Simulation summary

| Compound | Symmetry | System | Functional | Remark | Result |
|---|---|---|---|---|---|
| Al$_7$BN$_8$ | Cm, No. 8 | cerium on the boron site (Ce$_{\mathrm{B}}$), an ordered alloy | r2SCAN with HSE06 band edges | such peaks were too low in GaN; not checked against measurements | luminescence band maximum for radiative capture of a hole by the defect with charge 0 1.97 eV |
| defect complex of an oxygen vacancy and an added sulfur atom near the a-HfO$_2$/a-InGaZn$_4$O$_7$ heterointerface | - | 0.2 Å into the amorphous HfO2 from interface 1 | HISS | one site in one model; a metastable level in HSE06; the passivant doesn't stay bonded at the defect; the defect moves or rebonds away from this site; includes a wider rearrangement of the stack; an unsure charge correction; its depth differs with its charge; the same calculation in HSE06 missed its lab check | (+6/+5) charge transition level above the VBM of amorphous InGaZn$_4$O$_7$ 3.31 eV |
| TaAl3 | I4/mmm | D022 structure, in shear on (001) along [010], other stresses relaxed | r²SCAN | - | energy increase ΔE relative to the unsheared crystal at 1.4% shear strain 1.1 meV per atom; energy increase ΔE relative to the unsheared crystal at 3.5% shear strain 7.0 meV per atom; energy increase ΔE relative to the unsheared crystal at 7% shear strain 27.4 meV per atom; energy increase ΔE relative to the unsheared crystal at 10.5% shear strain 60.2 meV per atom; energy increase ΔE relative to the unsheared crystal at 14% shear strain 103.5 meV per atom; energy increase ΔE relative to the unsheared crystal at 17.5% shear strain 154.9 meV per atom |
| reaction Hf(NH3)Cp2Cl2* → Hf(HCl)(NH2)Cp2Cl* on Hf/N-terminated HfN(100) | - | - | harmonic transition-state theory on rev-vdW-DF2 | this method missed its lab check on barriers; the barrier may be far too high, as the path may not begin at the reactant's lowest pose; only an estimate, as no saddle converged | log10 k$_f$(200 °C) in s⁻¹ -6.4; log10 k$_f$(300 °C) in s⁻¹ -3.0; log10 k$_f$(400 °C) in s⁻¹ -0.5 |
| bare Mo(110) | - | surface Mo atom (bonded to 10 Mo, and to Mg of the adsorbate; 0.1 Å below the adsorbate-free surface's top heavy atom) beside intact adsorbed MgCp2, coverage 0.89 per nm² | r2SCAN on r2SCAN+rVV10 geometries | partly dissociated, with a bond stretched by over 18% | initial-state Bader charge of Mo (no core hole) -0.48 e; Bader atomic charge q(Mo) in the core-hole final state, hole charge counted -0.91 e |
| amorphous Ga-Zn oxide (Ga:Zn = 5:1) | - | Zn atom (bonded to 4 O; 2.84 Å from the defect) at an O vacancy with one H 2.4 Å away (charge -1; as H on metal; the missing O was bonded to 3 Ga; the metals nearest to the vacant site are Ga at 1.5 Å, Ga at 1.7 Å, Ga at 2.1 Å, Ga at 3.1 Å and Zn at 3.4 Å) | r²SCAN | such values missed their lab check; a learned potential made the glass; metals trap two of the electrons | C_Q(⁶⁷Zn) -16.9 MHz; quadrupolar asymmetry 0.74 |
| CaF$_2$ surface with (111) orientation | - | reaction Ca* + F* + Zn(C2H5)2(g) → Ca(C2H5)* + ZnF(C2H5)(g) at a top Ca atom (originally bonded to 7 F), 1.52 nm² cell | HSE06-D3(BJ)//r2SCAN+rVV10 | not checked against measurements | energy of reaction for ligand uptake 1.97 eV |
| monoclinic zirconium dioxide | P2$_1$/c, No. 14 | fluorine–titanium defect pair (F$_{\mathrm{O}}$–Ti$_{\mathrm{Zr}}$), charge 0, spin 1/2, on the O site with 3 Zr at a mean 2.09 Å, about C1 symmetry, nucleus: Zr with 7 O at 2.06 to 2.29 Å, 3.38 Å from the atom with the most spin | DD-PBE0 on HSE06 geometries | hardly checked against measurements for such a metal; the isotropic part lacks core polarization | ⁹¹Zr dipolar hyperfine term T (A∥ = a$_{iso}$ + 2T) -0.32 MHz |
| BiSbTe$_3$ | P2/m, No. 10 | molybdenum on the bismuth site (Mo$_{\mathrm{Bi}}$), an ordered alloy | HSE | this method missed its lab check | single stable charge state of the dopant 0.00 e |
| wurtzite GaN | P63mc | Sn on Ga's site next to a vacancy of Ga, in its lowest form at each charge | HSE | not checked against measurements | formation energy change ΔE$_{form}$ of the defect in charge state 0 for a -1.5% hydrostatic change in cell volume 153 meV; formation energy change ΔE$_{form}$ of the defect in charge state 0 for a +1.5% hydrostatic change in cell volume -164 meV; E$_{form}$(ε$_{biax}$ = -2%) − E$_{form}$(ε$_{biax}$ = 0), (001) plane, q = 0 285 meV; E$_{form}$(ε$_{biax}$ = +2%) − E$_{form}$(ε$_{biax}$ = 0), (001) plane, q = 0 -420 meV; E$_{form}$(ε = -1%) − E$_{form}$(ε = 0), uniaxial σ ∥ [100], q = 0, lowest-energy orientation 50 meV; E$_{form}$(ε = +1%) − E$_{form}$(ε = 0), uniaxial σ ∥ [100], q = 0, lowest-energy orientation -70 meV |
| hydroxylated monoclinic HfO$_2$($\bar{1}$11) with 2.3 terminal and 2.3 bridging OH/nm² | - | reaction O-Hf(OtBu)3* + H2O → O-Hf(OH)(OtBu)2* + tBuOH (co-reactant's ligand exchange; following O-H* + Hf(OtBu)4 → O-Hf(OtBu)3* + tBuOH; the grafted Hf is bonded to two O of the surface), 1.31 nm² cell | HSE06-D3(BJ)//r2SCAN+rVV10 | r2SCAN+rVV10 missed its lab check on barriers; a higher saddle may lie on the way; the barrier may be largely the molecule's release from another site; the saddle may be that of another motion | surface reaction barrier from the adsorbed reactant, E$_{act}$ 1.45 eV; apparent activation energy (TS relative to the separated reactants) 0.19 eV; reverse barrier from the adsorbed products 1.62 eV |
| alpha-quartz germania | P3$_1$21, No. 152 | phosphorus–vacancy defect pair (P$_{\mathrm{Ge}}$–V$_{\mathrm{Ge}}$), charge -1, atom: P with 4 O at 1.47 to 1.60 Å, part of the defect | HSE06 ΔSCF on r2SCAN geometries | such values missed their lab check, which had only other elements | P 2p core-level shift with respect to P_Ge in the +1 charge state -2.88 eV |